Computed values

DFT-r2SCAN predicts that LiFe4AlO8 (C2/m) has a maximum local magnetic moment of 3.79 μ_B, a J_s of 0.00 T and an energy advantage of parallel spin alignment over the best alternative arrangement of -324 meV per magnetic atom. In experiments on Li(Fe0.8Al0.2)5O8 (alloy), the saturation moment per atom is 0.0886 μB (absolute saturation, 0 K).

r2SCAN+rVV10 predicts that Pb2GaCl7 (Cmc21) has an enthalpy of formation of -1.42 eV/atom.

DFT-HSE06 predicts that TaSiI4Cl4 (Pm) has a calculated direct band gap of 2.27 eV.

r2SCAN+rVV10 predicts that K2CoO3 (Cmcm) has an enthalpy of formation of -1.50 eV/atom.